Calculated properties

Crystal, Symmetry, System, Theory, Remark, Change of the net moment by a vacancy [μB]
cesium ruthenate(VI) (Cs₂RuO₄), "Pnma, no. 62", neutral oxygen monovacancy (V_O), DFT-r2SCAN, -, 0.00
CsY2CuS4, Cmcm, neutral Y vacancy, r²SCAN+rVV10, unsure, 0.00
CaAg, "Pm-3m, no. 221", neutral calcium monovacancy (V_Ca), DFT-r2SCAN, -, 0.00
GaTi3N2, P63/mmc, neutral Ga vacancy, DFT-r2SCAN, -, 0.00
PtGeS, "Pca2₁, no. 29", neutral sulfur monovacancy (V_S), r²SCAN+rVV10, -, 0.00
K7Au3O2, I4/mmm, neutral K vacancy, DFT-r2SCAN, unsure, 0.00
Sc6MoO12, R-3, neutral O vacancy, DFT-r2SCAN, -, 2
CaAu₄Sn₁₂, "Im-3, no. 204", neutral tin monovacancy (V_Sn), DFT-r2SCAN, -, 0.00
Ti₂InN, "P6₃/mmc, no. 194", neutral nitrogen monovacancy (V_N), DFT-r2SCAN, -, 0.00
NaCaRuGe2, C2/m, neutral Ru vacancy, DFT-r2SCAN, -, 0.00
CaNb2Ir2, I4/mmm, neutral Nb vacancy, DFT-r2SCAN, -, 0.00
Mg2CdTe3, Cc, neutral Cd vacancy, r²SCAN+rVV10, -, 0.00
SrGaIrO6, P312, neutral O vacancy, DFT-r2SCAN, -, 0.29
Y₂IrO₆, "P2₁2₁2₁, no. 19", neutral oxygen monovacancy (V_O), DFT-r2SCAN, -, 0.08
Mg₂SeS, "R-3m, no. 166", neutral magnesium monovacancy (V_Mg), r²SCAN+rVV10, -, 0.00
ZrAuGa₂, "P4/mmm, no. 123", neutral gallium monovacancy (V_Ga), DFT-r2SCAN, -, 0.00
LaCd₃As₃, "Ama2, no. 40", neutral cadmium monovacancy (V_Cd), DFT-r2SCAN, -, 0.00
Fe2WO6, Pbcn, neutral W vacancy, r²SCAN+U, -, 0.00
NaPd₃S₄, "Pm-3n, no. 223", neutral sulfur monovacancy (V_S), DFT-r2SCAN, -, 0.00
Pd₂MnAl, "I4/mmm, no. 139", neutral aluminum monovacancy (V_Al), DFT-PBEsol, -, 0.00
GaAlSb₂, "P-4m2, no. 115", neutral aluminum monovacancy (V_Al), DFT-r2SCAN, -, 0.00
LaPdCd, "P-62m, no. 189", neutral palladium monovacancy (V_Pd), DFT-r2SCAN, -, 0.00
YNiRuGe₂, "I-4m2, no. 119", neutral ruthenium monovacancy (V_Ru), DFT-r2SCAN, -, 0.00
cubic sodium tungsten bronze (NaWO₃), -, neutral oxygen monovacancy (V_O), DFT-r2SCAN, -, 0.00
Th₃AsN₃, "R3m, no. 160", neutral nitrogen monovacancy (V_N), DFT-r2SCAN, -, 0.00
Sr3Pt3Zn2, Cmcm, neutral Zn vacancy, DFT-r2SCAN, -, 0.00
K₂FeF₅, "C2/m, no. 12", neutral iron monovacancy (V_Fe), r²SCAN+U, -, 2
HgCdOSe, "Pca2₁, no. 29", neutral selenium monovacancy (V_Se), DFT-r2SCAN, -, 0.00
hexaindium heptasulfide (In₆S₇), "P2₁/m, no. 11", neutral indium monovacancy (V_In), r²SCAN+rVV10, -, 0.00
Hg3In2Te6, C2, neutral Te vacancy, r²SCAN+rVV10, -, 0.00
Ti₂V₄O₉, "P-3c1, no. 165", neutral oxygen monovacancy (v_O), DFT-r2SCAN, -, 0.00
aluminium arsenite (AlAsO₃), "R-3, no. 148", neutral aluminum monovacancy (V_Al), DFT-r2SCAN, -, 1